DFT results

## Al₂GaIn₄P₇ (No. 160), [112̄0] axis strained uniaxially by +3%
DFT (PBE) results
directionally averaged hole effective mass (harmonic mean): 0.184 m_e
E_strained − E_unstrained: 6.148 meV/atom
uniaxial stress (tension positive): 2.728 GPa

## Sn₄Pt (No. 68), [001] axis strained uniaxially by -3%
DFT (PBE) results
density of states N(E) averaged over approximately EF ± 0.2 eV: 0.368 states/eV per atom

## ReNbS₂Se₂ (No. 160)
PBE+D3(BJ) results
density: 7.476 g/cm³
nearest-neighbor distance averaged over all atoms: 2.468 angstrom
a-axis length: 3.318 angstrom
cell length c: 35.02 angstrom
Nb-site bond length averaged over the 6 nearest neighbours: 2.518 angstrom

## BiFeSrBaO₆ (No. 216), at p = 6 GPa
hybrid DFT (HSE06) results
remark: not the ground state
computed energy band gap: 0.00 eV